DFT results

DFT (PBE) gives beta-K2CO3 in C2/c (+0.5% uniaxial strain along [010]) (remark: doubtful) a hole mass (harmonic mean over directions) of 4.459 m_e.